Simulation summary

hexagonal BaZrIr<sub>6</sub>Si<sub>4</sub> [P6/mmm] (with the lattice vectors of CaZrIr<sub>6</sub>Si<sub>4</sub>) was studied in GGA-PBE, where its N(E) within ~0.4 eV of E<sub>F</sub> equals 0.363 states/eV per atom.